First-principles data

Task: estimate the GGA-PBEsol result for Ti<sub>3</sub>Re<sub>8</sub>Al (space group P3m1) (same cell size and shape as Ti<sub>3</sub>Mn<sub>8</sub>Al).
Answer: density of states within about 0.4 eV of the Fermi energy 0.669 states/eV per atom

Task: estimate the HSE06+D3(BJ) result for C18H10Cl2P2O4 (space group P21/c).
Answer: density of states within about 0.4 eV of the Fermi energy 0.065 states/eV per atom

Task: estimate the r²SCAN result for HfCo<sub>2</sub>Sn (space group P4<sub>2</sub>/mmc) (FM ordering).
Answer: density of states within about 0.4 eV of the Fermi energy 0.287 states/eV per atom, spin polarisation in the vicinity of the Fermi level 76.70 % and max. atomic spin moment m<sub>s</sub> 1.214 Bohr magnetons

Task: estimate the LDA result for ZrNb6C2N5 (space group Imm2).
Answer: density of states within about 0.4 eV of the Fermi energy 0.425 states/eV per atom

Task: estimate the LDA result for C<sub>4</sub>N<sub>5</sub>Se<sub>3</sub> (space group P-1) (-2% (001) biaxial strain) (remark: doubtful: the average over energy may be far from the value at the Fermi level itself, and can even change the other way).
Answer: density of states within about 0.4 eV of the Fermi energy 0.183 states/eV per atom

Task: estimate the HSE12s result for HfPd (space group Pmma) (same cell size and shape as TiPd).
Answer: density of states within about 0.4 eV of the Fermi energy 0.559 states/eV per atom

Q: What does vdW-DF give for Ca<sub>4</sub>Co<sub>3</sub>Ir<sub>3</sub>Pb<sub>2</sub> (space group R-3m) (+3% (0001) biaxial strain)?
A: The density of states within about 0.4 eV of the Fermi energy is 0.989 states/eV per atom, the spin polarisation in the vicinity of the Fermi level is -41.49 % and the max. atomic spin moment m<sub>s</sub> is 1.394 Bohr magnetons.

Q: What does r²SCAN+SOC give for Ca<sub>2</sub>Nb<sub>2</sub>SnGe (space group Cmcm) (uniaxial [010] strain of +1%)?
A: The density of states within about 0.4 eV of the Fermi energy is 0.606 states/eV per atom.